Compound, System, Functional, Remark, Decadic logarithm of the rate coefficient in s⁻¹ for reaction out of the adsorbed state at 250 °C
bare W(110), "reaction [C5H14NSi]* + AlEt3 → Et* + [C5H14NSi]AlEt2* (AlEt3 = triethylaluminium) at a full inhibitor layer of (dimethylamino)trimethylsilane (bound by SiMe3(NMe2) → SiC5H14N* + ½ H2; 2.0 per nm²), 1.48 nm² cell, gas at 10 Pa", transition-state theory on optB88-vdW//r²SCAN+rVV10, not checked against measurements; with estimated vibrations, -8.0